At the rev-vdW-DF2 level, PO adsorbed on the Ir(111) surface shows a shortest bond from adsorbate P to surface Ir of 2.29 Å and a O-P bond length within the adsorbate of 1.48 Å.